{"formula": "FrAgS", "sg": "Cmcm", "case": "(100) surface, 10.7 Å film", "xc": "mTASK", "ionisation energy [eV]": 3.88}